compound & symmetry & theory & remark & excess enthalpy over a mechanical mixture of Fm-3m TiC and Fm-3m HfC [meV per atom] \\
\hline
HfTi3C4 & Pm-3m & r²SCAN & doubtful: it includes the strain energy of another functional's geometry & 51.11 \\